Calculated properties

With ωB97M-V//ωB97X-D3(BJ), we obtain for gaseous SiMe2Et (name: ethyldimethylsilicon) (remark: not checked against measurements) a VIE of 7.03 eV, an IP_ad of 5.97 eV, a vertical electron affinity EA_v of 0.36 eV and a VDE of the anion of 1.48 eV.
Calculations on a C atom (in C3H10NOSi; bonded to 3 H and N; one of 2 alike) of the adsorbed product of the step O-SiMe2(NMe2)* + H2O → O-SiMe(NMe2)(OH)* + CH4 (earlier: SiMe2(NMe2)2 binds at O-H and loses NMe2 as HNMe2) on α-cristobalite SiO2(101) with 4.9 single silanols per nm² (coverage 0.61 per nm²) with PBEsol ΔSCF on r2SCAN+rVV10 geometries (remark: its lab check passed, but had no case like this; the product may have lower forms) yield a C 1s core-electron binding energy (CEBE) from the adsorbate-free substrate's vacuum level on a scale anchored to one measured line of 291.02 eV.
With DFT-PBEsol, we obtain for silicon at the Σ3 (112)[1-10] symmetric tilt grain boundary in fcc rhodium (A = 0.71 nm² per solute) (remark: only its sign in r2SCAN was checked against measurements) a Rice-Wang change in work of separation per solute atom, solute at its most stable site on either fracture surface (negative if embrittling) of -0.47 eV.
Calculations on an In atom (bonded to 5 O; to 6 O without the defect; 2.56 Å from the defect) at an O vacancy (charge +2; the missing O was bonded to 4 In; nearest metals In at 2.3 Å, In at 2.4 Å, In at 2.5 Å, In at 2.6 Å and In at 3.6 Å) in amorphous In-Ga-Zn oxide (In:Ga:Zn = 3:1:1) with DFT-r2SCAN (remark: such values missed their lab check, which had only other elements; a learned potential made the glass) yield a ¹¹⁵In quadrupole coupling C_Q (eQV_zz/h) of -221 MHz and an asymmetry parameter of the nuclear quadrupole interaction of 0.23.
With r2SCAN+rVV10//rev-vdW-DF2, we obtain for the reaction of adsorbed TaBr2 with adsorbed H to form adsorbed TaBr and adsorbed HBr on the Si-terminated (10-12) facet of TaSi2 (remark: this method puts whole depositions too far uphill) a reaction energy for separately adsorbed reactants and products of 1.58 eV.
Calculations on the reaction SiCl2* → SiCl* + Cl* on Si-terminated hexagonal MoSi2(10-11) with optB88-vdW//rev-vdW-DF2 (remark: not checked against measurements) yield a reaction energy for separately adsorbed reactants and products of -0.36 eV.
Calculations on CH3C(O)NCH2_ads on ruthenium (10-15) with rev-vdW-DF2 (remark: this method missed its lab check on binding energies) yield an adsorption free energy in the harmonic approximation at 200 °C and 10 Pa of -1.81 eV, an adsorption free energy in the harmonic approximation at 300 °C and 10 Pa of -1.53 eV and an adsorption free energy in the harmonic approximation at 400 °C and 10 Pa of -1.24 eV.
Calculations on a single Al adatom on the bare Ti termination of TiN(111) with RPBE (remark: the same calculation in r2SCAN+rVV10 missed its lab check on metal adatoms; the program warned about an electronic state; the slab's magnetism may be an artefact) yield an adsorption energy relative to the free atom (negative = bound) of -3.227 eV.
Calculations on a C atom (bonded to 4 Si at 1.88 to 2.02 Å; 2.0 Å from the defect's centre; 1.2 Å into the 4H-SiC from the interface at the Si face (0001) of 4H-SiC) at a Si dangling bond (backed by three C) (charge -1; 0.4 Å into the 4H-SiC from the interface at the Si face (0001) of 4H-SiC) in a stack of SiO2 on the polar faces of 4H-SiC (model 3) with HSE06 ΔSCF (remark: atoms' shifts narrowly missed their lab check; one small model of the interface) yield an EB(C 1s, with defect) − EB(C 1s, same atom without defect) of -1.00 eV.
With r2SCAN-D4/SMD//B3LYP-D4, we obtain for NH3-promoted Si–N hydrolysis of the silicon nitride model cluster Si(OH)3-NH2 in water (associative pathway, 3 additional explicit waters, etchant concentration 1 mol/L) (remark: this method missed its lab check; the change with temperature is unreliable; ωB97M-V's Si-N barriers are far below those from measured etch rates) a base-10 logarithm of the per-bond Eyring rate in s⁻¹ at 80 °C and an etchant concentration of 1 mol L⁻¹ of 6.3.
With HSE06 on r2SCAN geometries, we obtain for a Zn atom (bonded to 4 O; 2.61 Å from the defect) at interstitial H (charge -1; as a hydroxyl; nearest metals Zn at 2.0 Å, Zn at 2.2 Å, Zn at 2.6 Å, In at 2.6 Å and Zn at 2.7 Å) in a-In-Zn-O (cation ratio In:Zn = 1:3) (remark: such values missed their lab check; a learned potential made the glass; it may ionize in a larger cell; metals trap two of the electrons, and in HSE06 such forms are almost never as stable as charge +1) a nuclear quadrupole coupling constant C_Q of ⁶⁷Zn of 27.5 MHz.
With DFT-PBEsol, we obtain for AlN (wurtzite), Sc content 33.3% of all cation sites, Sc in alternate (0001) layers only (monodomain state, Al32Sc16N48 cell at its equilibrium lattice parameters) a piezoelectric constant e33 of 2.10 C/m², a piezoelectric constant e31 of -0.65 C/m², a piezoelectric constant e15 of -0.30 C/m² and a piezoelectric stress constant e31,f of a clamped thin film of -1.92 C/m².